First-principles data

GaCdON (Pca2$_1$, orthorhombic), carriers: holes by HSE06 with spin-orbit coupling where it matters, averaged at 300 K, over all directions => average effective mass of holes with the HSE06 hybrid functional 1.22 m₀